Formula & Symmetry & Functional & Plasma energy [eV] & RMS Fermi velocity [×10⁵ m/s] & ρ_0λ product [×10⁻¹⁶ Ω m²] & Minimum plasma frequency [eV] & Drude plasma energy (maximum over directions) [eV] & ρ × λ (best axis) [×10⁻¹⁶ Ω m²] \\
\hline
Sr3InO & P63/mmc & r²SCAN+rVV10 & 2.04 & 3.36 & 42.9 & 1.81 & 2.45 & 31.4 \\